DFT results

tetragonal Ta3VCr2Co2 (I4mm, tetragonal) | PET-OMat-S (machine-learned potential) | bulk modulus B0: 207 GPa
tetragonal Co3Al (I4/mmm, tetragonal) | DFT (PBEsol) | bulk modulus B0: 204 GPa
Fe5As (Cmmm) | PET-OMat-S (machine-learned potential) | bulk modulus B0: 114 GPa
PbSn4Se5 (C2/m) | DFT (PBEsol) | bulk modulus B0: 55 GPa
monoclinic PoHgSe2 (C2/m, monoclinic) | rVV10 | bulk modulus B0: 32 GPa
orthorhombic Sr2Bi3 (Immm, orthorhombic) | PET-MAD-S 1.6 (machine-learned potential) | bulk modulus B0: 37 GPa
orthorhombic VCr2Fe6 (Immm, orthorhombic) | MACE-MPA-0 (machine-learned potential) | bulk modulus B0: 174 GPa
trigonal Hf2VC3 (P-3m1, trigonal) | PET-OMat-S (machine-learned potential) | bulk modulus B0: 248 GPa
tetragonal La2Sc2BiSb (I4mm, tetragonal) | SevenNet-0 (machine-learned potential) | bulk modulus B0: 57 GPa
monoclinic La2ZnCd2Ga2 (Cm, monoclinic) | DFT (PBEsol) | bulk modulus B0: 65 GPa
orthorhombic Pd5Ni4 (Immm, orthorhombic) | MACE-MPA-0 (machine-learned potential) | bulk modulus B0: 171 GPa
rhombohedral Pt3Ag2 (R-3m, rhombohedral) | PET-OMat-S (machine-learned potential) | bulk modulus B0: 171 GPa
CdHgZn2Te4 (Pm) | GAM | bulk modulus B0: 30 GPa
tetragonal MnFe4Pt4Ni (P4mm, tetragonal) | SevenNet-0 (machine-learned potential) (remark: not the ground state) | bulk modulus B0: 155 GPa
monoclinic HfZr2Cr2N5 (C2/m, monoclinic) | r2SCAN meta-GGA | bulk modulus B0: 233 GPa
rhombohedral Li2CaAg2P2 (R-3m, rhombohedral) | DFT (PBEsol) | bulk modulus B0: 62 GPa